## interstitial N at the coincidence interface of tetragonal MoSi2(110) with N-terminated WC-type TaN(0001), one solute atom per 0.71 nm², matched at 4:9 surface cells, rotated by 0.1°, TaN strained by 2.8% and 2.5%
RPBE results
remark: not checked against measurements; an idealized interface, with no sites tried inside the TaN
E_seg at the most stable site, relative to a bulk MoSi₂ interstitial site (negative = bound): -3.33 eV

## interstitial F at the coincidence interface of tetragonal MoSi2(110) with N-terminated TiN(111), one solute atom per 0.71 nm², matched at 4:9 surface cells, rotated by 0.1°, TiN strained by 0.9% and 0.6%
DFT-r2SCAN results
remark: not checked against measurements; an idealized interface, with no sites tried inside the TiN
E_seg at the most stable site, relative to a bulk MoSi₂ interstitial site (negative = bound): -5.35 eV